r2SCAN+rVV10 predicts that BaTa2Se4 [Pmm2] has an incompressibility of 72 GPa.
DFT (r2SCAN) gives ReRuRh [Cmcm] an incompressibility of 348 GPa.
r2SCAN+U gives Co2O(PO4) [P-1] an incompressibility of 129 GPa.
r2SCAN+rVV10 predicts that Cs3Zn4Sb5O18 [R32] has an incompressibility of 58 GPa.
DFT (r2SCAN) gives TaW6Ge [I4/mcm] an incompressibility of 275 GPa.
DFT (PBE) predicts that NiCSe [P2_13] (no spin) has an incompressibility of 150 GPa.
r2SCAN+rVV10 predicts that thallium(I) nitrate [Pnma] has an incompressibility of 24 GPa.
DFT (r2SCAN) predicts that ScNi4B [P6/mmm] has an incompressibility of 189 GPa.
DFT (r2SCAN) predicts that Ta2VPN [Cmcm] has an incompressibility of 241 GPa.
DFT (PBE) gives alpha-boron an incompressibility of 211 GPa. Experiment gives B (phase not stated) a bulk modulus of 178 GPa (isothermal).
r2SCAN+rVV10 predicts that Cs7Au5O2 [Immm] has an incompressibility of 20 GPa.
DFT (r2SCAN) predicts that MgWPt6 [Fm-3m] has an incompressibility of 261 GPa.
r2SCAN+rVV10 predicts that monoclinic K2ReBr6 [P21/c] has an incompressibility of 17 GPa.
r2SCAN+rVV10 predicts that Sr2EuPbO [P4/mmm] has an incompressibility of 51 GPa.
DFT (r2SCAN) gives La2IrAu3Ga4 [P4mm] an incompressibility of 108 GPa.
DFT (PBE) predicts that YCoIrGa2 [P4/nmm] (no spin) has an incompressibility of 126 GPa.
DFT (r2SCAN) predicts that GdCuS2 [P2_1/c] has an incompressibility of 84 GPa.
r2SCAN+U gives CoVO4 [Cc] (no spin) an incompressibility of 189 GPa.
DFT (PBE) gives Ce2PtIn8 [P4/mmm] an incompressibility of 61 GPa.
DFT (r2SCAN) gives LiNi4CuSi2 [P4/mmm] an incompressibility of 189 GPa.
DFT (PBE) predicts that Dy2PtAu3In2 [Pn-3m] has an incompressibility of 99 GPa.
DFT (r2SCAN) predicts that LaCuS2 [P2_1/c] has an incompressibility of 71 GPa.
DFT (r2SCAN) predicts that YCo2B6 [Immm] has an incompressibility of 241 GPa.
DFT (r2SCAN) predicts that Mn3CuSi4 [R3] has an incompressibility of 187 GPa.